First-principles data

Crystal & System & Functional & Remark & Initial-state O 1s binding-energy shift (relative to its element's mean in the defect-free film) [eV] & Initial-state O 1s binding-energy shift (relative to the same atom without the defect) [eV] \\
\hline
amorphous InGaZnO4 (cooled at 270 K/ps) & O atom (bonded to 1 In, 1 Ga and 2 Zn; 3.70 Å from the defect) at an O vacancy holding two H (charge +2; as one H on metal and a hydroxyl; the missing O was bonded to 2 In and 2 Ga; nearest metals Ga at 1.8 Å, In at 2.0 Å, Ga at 2.4 Å, In at 2.6 Å and In at 3.7 Å) & r2SCAN & not checked against measurements; a learned potential made the glass; without the cell's charged background, about 0.2 eV higher per unit of positive charge; with the core hole its sign may differ & 0.58 & 0.21 \\
a-In–Ga–Zn–O with cation ratio In:Ga:Zn = 2:3:1 & O atom (bonded to 1 In, 1 Ga and 1 Zn; 3.29 Å from the defect) at interstitial H (charge -1; as H on metal; nearest metals Ga at 1.6 Å, Zn at 1.7 Å, Ga at 2.5 Å, Ga at 3.0 Å and In at 3.0 Å) & r2SCAN & not checked against measurements; a learned potential made the glass; usually not the lowest form at this charge; includes a lasting rearrangement of the glass; without the cell's charged background, about 0.2 eV higher per unit of positive charge; with the core hole its sign may differ & -0.62 & -0.05 \\
amorphous In-Ga-Zn oxide (In:Ga:Zn = 5:1:3) & O atom (bonded to 3 In; 3.02 Å from the defect) at an O vacancy (charge +2; the missing O was bonded to 2 In and 2 Zn; nearest metals Zn at 2.3 Å, In at 2.6 Å, Zn at 2.8 Å, In at 2.8 Å and Ga at 3.1 Å) & r2SCAN & not checked against measurements; a learned potential made the glass; includes a lasting rearrangement of the glass; without the cell's charged background, about 0.2 eV higher per unit of positive charge; with the core hole its sign may differ & -0.01 & 0.41 \\
a-In–Ga–Zn–O with cation ratio In:Ga:Zn = 1:4:1 & O atom (bonded to 3 Ga; 3.89 Å from the defect) at interstitial H (charge -1; as a hydroxyl; nearest metals Ga at 2.4 Å, Ga at 2.5 Å, Ga at 2.9 Å, In at 3.1 Å and Ga at 3.3 Å) & r2SCAN & not checked against measurements; a learned potential made the glass; metals trap two of the electrons, and in HSE06 such forms are almost never as stable as charge +1; without the cell's charged background, about 0.2 eV higher per unit of positive charge; with the core hole its sign may differ & 0.45 & -0.08 \\
a-In–Ga–Zn–O with cation ratio In:Ga:Zn = 4:1:1 & O atom (bonded to 4 In; 3.18 Å from the defect) at an O vacancy holding two H (charge +2; as one H on metal and a hydroxyl; the missing O was bonded to 4 In; nearest metals In at 2.1 Å, In at 2.2 Å, In at 2.3 Å, In at 2.7 Å and In at 3.6 Å) & r2SCAN & not checked against measurements; a learned potential made the glass; includes a lasting rearrangement of the glass; without the cell's charged background, about 0.2 eV higher per unit of positive charge; with the core hole its sign may differ & -0.21 & 0.00 \\
amorphous In-Ga oxide (In:Ga = 3:1) & O atom (bonded to 3 In and 1 Ga; 2.70 Å from the defect) at interstitial H (charge -1; as H on metal; nearest metals In at 1.9 Å, In at 2.0 Å, Ga at 3.0 Å, In at 3.1 Å and In at 3.4 Å) & r2SCAN & not checked against measurements; a learned potential made the glass; usually not the lowest form at this charge; includes a lasting rearrangement of the glass; without the cell's charged background, about 0.2 eV higher per unit of positive charge; with the core hole its sign may differ & 0.55 & -0.04 \\
indium gallium oxide (amorphous, 2 In per 1 Ga) & O atom (of a hydroxyl; neighbours In at 2.10 Å (which has 6 O), In at 2.17 Å (5 O); H at 0.966 Å; 0.97 Å from the defect) at interstitial H (charge -1; as a hydroxyl; nearest metals In at 2.4 Å, In at 2.5 Å, In at 2.6 Å, Ga at 2.8 Å and In at 3.1 Å) & r2SCAN & not checked against measurements; a learned potential made the glass; the structure isn't a minimum in HSE06; it may ionize in a larger cell; metals trap two of the electrons, and in HSE06 such forms are almost never as stable as charge +1; without the cell's charged background, about 0.2 eV higher per unit of positive charge; with the core hole its sign may differ & -0.38 & -0.45 \\
gallium zinc oxide (amorphous, 5 Ga per 1 Zn) & O atom (bonded to 2 Ga and 1 Zn; 3.12 Å from the defect) at an O vacancy (charge +2; the missing O was bonded to 3 Ga and 1 Zn; nearest metals Ga at 1.9 Å, Zn at 2.4 Å, Ga at 2.4 Å, Ga at 2.5 Å and Ga at 3.2 Å) & r2SCAN & not checked against measurements; a learned potential made the glass; without the cell's charged background, about 0.2 eV higher per unit of positive charge; with the core hole its sign may differ & 0.34 & 0.44 \\
gallium zinc oxide (amorphous, 1 Ga per 2 Zn) & O atom (bonded to 2 Ga and 2 Zn; to 1 Ga and 2 Zn without the defect; 2.73 Å from the defect) at an O vacancy holding two H (charge 0; as two H on metals; the missing O was bonded to 2 Ga and 1 Zn; nearest metals Ga at 1.8 Å, Zn at 2.0 Å, Zn at 2.5 Å, Zn at 2.6 Å and Zn at 3.5 Å) & r2SCAN & not checked against measurements; a learned potential made the glass; includes a lasting rearrangement of the glass; with the core hole its sign may differ & 0.01 & 0.12 \\
a-In–Ga–Zn–O with cation ratio In:Ga:Zn = 1:2:1 & O atom (bonded to 1 In and 2 Ga; to 2 In and 1 Ga without the defect; 1.48 Å from the defect) at an O vacancy (charge +2; the missing O was bonded to 1 In and 2 Ga; nearest metals Ga at 2.0 Å, In at 2.4 Å, Ga at 2.6 Å, Zn at 2.6 Å and In at 3.2 Å) & r2SCAN & not checked against measurements; a learned potential made the glass; includes a lasting rearrangement of the glass; without the cell's charged background, about 0.2 eV higher per unit of positive charge; with the core hole its sign may differ & 0.86 & 0.39 \\
gallium zinc oxide (amorphous, 1 Ga per 5 Zn) & O atom (bonded to 1 Ga and 3 Zn; 2.98 Å from the defect) at an O vacancy holding one H (charge -1; as H on metal; the missing O was bonded to 4 Zn; nearest metals Zn at 1.4 Å, Zn at 1.6 Å, Zn at 1.8 Å, Zn at 2.2 Å and Zn at 3.6 Å) & r2SCAN & not checked against measurements; a learned potential made the glass; metals trap two of the electrons, and in HSE06 such forms are almost never as stable as charge +1; without the cell's charged background, about 0.2 eV higher per unit of positive charge; with the core hole its sign may differ & 0.45 & -0.20 \\
a-In–Ga–Zn–O with cation ratio In:Ga:Zn = 3:1:2 & O atom (bonded to 3 In; to 3 In and 1 Ga without the defect; 2.21 Å from the defect) at an O vacancy (charge +2; the missing O was bonded to 4 In; nearest metals In at 2.0 Å, In at 2.3 Å, In at 2.4 Å, In at 2.4 Å and Ga at 3.3 Å) & r2SCAN & not checked against measurements; a learned potential made the glass; includes a lasting rearrangement of the glass; without the cell's charged background, about 0.2 eV higher per unit of positive charge; with the core hole its sign may differ & 0.01 & -0.60 \\